{"formula": "monoclinic HfO2", "sg": "P21/c", "case": "Li on Hf's site, charge -2, spin 1/2, about C1 symmetry, nucleus: O with 1 Li at 1.93 Å and 2 Hf at 1.95 to 2.02 Å, 2.81 Å from the atom with the most spin", "xc": "DD-PBE0 on HSE06 geometries", "remark": "this charge is never the stable one", "isotropic ¹⁷O hyperfine constant A_iso [MHz]": -5.06, "axial component of the ¹⁷O hyperfine tensor, (A∥ − A_iso)/2 [MHz]": -3.33, "¹⁷O NQCC [MHz]": 1.40, "spin-up minus spin-down electron count in the atom's Voronoi cell [electrons]": 0.018}